Within r2SCAN, Au4Al3 in I4/mmm, #139 is found to have a lattice constant a of 3.475 Å, a lattice constant c of 19.10 Å, a density of 12.51 g/cm³, a mean distance to the nearest neighbour of 2.626 Å, a shortest distance from Al to its first shell of neighbours of 2.589 Å and a longest distance from Al to its first shell of neighbours of 2.996 Å.